{"formula": "monoclinic Bi₃SbSe₃Te₃", "sg": "Cm, No. 8", "case": "+3% biaxial strain in the (001) plane, other dimensions held", "xc": "DFT (r2SCAN)", "mean distance to the nearest neighbour [Å]": 2.954, "shortest distance from Se to its first shell of neighbours [Å]": 2.853, "longest distance from Se to its first shell of neighbours [Å]": 3.192}
{"formula": "Li6CoSn2", "sg": "P-62m", "xc": "DFT (PBEsol)", "magnetic moment [μB/atom]": 0.09}
{"formula": "cubic perovskite europium titanate", "case": "+1.2% biaxial strain in the (110) plane", "xc": "DFT (PBEsol)", "largest spin moment on one atom [μB]": 6.494, "energy relative to the unstrained cell [meV/atom]": 3.390, "mean in-plane stress, positive in tension [GPa]": 4.099}
{"formula": "Fe2CuNi5", "sg": "Pmmm", "xc": "DFT (PBE)", "magnetic moment [μB/atom]": 1.11}
{"formula": "rhombohedral Ge₂ScSbTe₅", "sg": "R3m, No. 160", "xc": "DFT-LDA", "remark": "doubtful", "density of states within about 0.2 eV of the Fermi level [states/eV per atom]": 0.133}
{"formula": "orthorhombic CuSbF₂Br₂", "sg": "Pmn2₁, No. 31", "case": "on the lattice of CuSbF2Cl2", "xc": "PBEsol0", "computed smallest direct gap [eV]": 2.951}
{"formula": "trigonal GeGa₄Te₇", "sg": "P-3m1, No. 164", "case": "-1% uniaxial strain along [1-100]", "xc": "rev-vdW-DF2", "remark": "doubtful", "density of states within about 0.4 eV of the Fermi level [states/eV per atom]": 0.476, "energy relative to the unstrained cell [meV/atom]": 0.283}
{"formula": "SrSn2", "sg": "P6/mmm", "case": "on the lattice of SrGa2", "xc": "DFT (PBEsol)", "remark": "doubtful", "mean Fermi velocity [10⁵ m/s]": 6.297}
{"formula": "tetragonal La₃Ge₂N₃O₄", "sg": "I-4m2, No. 119", "xc": "r2SCAN+D3(BJ)", "hole mass (harmonic mean over directions) [m_e]": 1.078}
{"formula": "hexagonal WSiC₂", "sg": "P6₃mc, No. 186", "case": "-1.5% uniaxial strain along [0001]", "xc": "DFT (PBEsol)", "density of states within about 0.2 eV of the Fermi level [states/eV per atom]": 0.475}
{"formula": "GeSc2Te4", "sg": "I-4m2", "xc": "DFT (PBEsol)", "volume [Å³/atom]": 28.0}
{"formula": "trigonal Ag₂LiCl₂Br", "sg": "P3m1, No. 156", "case": "+3% biaxial strain in the (0001) plane", "xc": "DFT (PBE)", "energy relative to the unstrained cell [meV/atom]": 3.923, "mean in-plane stress, positive in tension [GPa]": 0.903}
{"formula": "monoclinic Sc₂InN₃", "sg": "C2/m, No. 12", "xc": "DFT (PBE)", "volume [Å³/atom]": 12.0}
{"formula": "SnSSe", "sg": "C2/m", "case": "-2.25% uniaxial strain along [010]", "xc": "PBE+D3(BJ)", "longest distance from Se to its first shell of neighbours [Å]": 2.725, "mean transverse strain [%]": 0.699}
{"formula": "tetragonal BaNi₂As₂", "xc": "rSCAN", "density of states within about 0.2 eV of the Fermi level [states/eV per atom]": 0.723}
{"formula": "LaLuAl2O6", "sg": "P4/mmm", "xc": "SevenNet-0 (machine-learned potential)", "volume [Å³/atom]": 10.5}